Computed values

WCl5 adsorbed on bare CoSi2(111), ending in a Si-Co-Si trilayer, coverage 0.91 per nm², intact by vdW-DF2 (remark: at best metastable, as a reacted form is lower in r2SCAN+rVV10) => length of the shortest adsorbate-to-surface W-Co bond 2.49 Å